Simulation summary

| compound | space group | case | theory | remark | Fermi contact term for ⁶⁹Ga [MHz] | ⁶⁹Ga anisotropic hyperfine parameter b (A∥ = a + 2b) [MHz] |
|---|---|---|---|---|---|---|
| alpha-gallium nitride | - | cadmium–indium complex (Cd(Ga)–In(Ga)), charge +1, spin 1, about C1 symmetry, nucleus: Ga with 4 N at 1.93 to 1.94 Å, 3.89 Å from the atom with the most spin | DD-PBE0 on HSE06 geometries | the isotropic part lacks core polarization | -38.2 | 0.85 |
| zinc blende gallium arsenide | - | beryllium–oxygen complex (Be(Ga)–O(As)), charge -1, spin 1/2, about Cs symmetry, nucleus: Ga with 4 As at 2.45 to 2.46 Å, 4.05 Å from the atom with the most spin, mean of 2 alike | r²SCAN on HSE06 geometries | this charge is never the stable one; the isotropic part lacks core polarization; in a test radical the isotropic part was over 25% off the all-electron value | 139 | 5.96 |
| monoclinic gallium oxide | - | fluorine–magnesium complex (F(O)–Mg(Ga)), charge +1, spin 1/2, on the O site with 3 Ga at a mean 1.91 Å and the Ga site with 6 O at a mean 2.00 Å, about C1 symmetry, nucleus: Ga with 4 O at 1.80 to 1.92 Å, 1.92 Å from the atom with the most spin | DD-PBE0 on HSE06 geometries | the isotropic part lacks core polarization | -75.7 | 2.25 |
| silicon-I | - | gallium–chromium complex (Ga(Si)–Cr(i)), charge 0, spin 5/2, about C3v symmetry, nucleus: Ga with 4 Si at 2.33 to 2.47 Å and 1 Cr at 2.51 Å, part of the defect, 2.51 Å from the atom with the most spin | hybrid DFT (HSE06) | the isotropic part lacks core polarization | -18.9 | -1.28 |
| zinc-blende GaP | F-43m | Te on P's site next to a vacancy of Ga, charge -1, spin 1/2, about Cs symmetry, nucleus: Ga with 4 P at 2.35 to 2.38 Å, 2.35 Å from the atom with the most spin | DD-PBE0 on HSE06 geometries | the isotropic part lacks core polarization | -40.7 | -1.21 |
| rutile tin dioxide | P42/mnm | gallium–indium complex (Ga(Sn)–In(Sn)), charge -1, spin 1/2, about Cs symmetry, nucleus: Ga with 6 O at 1.91 to 2.13 Å, part of the defect, 2.13 Å from the atom with the most spin | PBEsol on HSE06 geometries | the isotropic part lacks core polarization | -43.8 | 0.32 |
| InGaZnO4 | P2/m | Hf on In's site next to Zn on Ga's site, Ga and Zn ordered in rows, charge +1, spin 1/2, on the In site with 6 O at a mean 2.19 Å, about Cs symmetry, nucleus: Ga with 5 O at 1.88 to 1.99 Å, 1.94 Å from the atom with the most spin | DD-PBE0 on HSE06 geometries | the isotropic part lacks core polarization | -66.8 | 1.09 |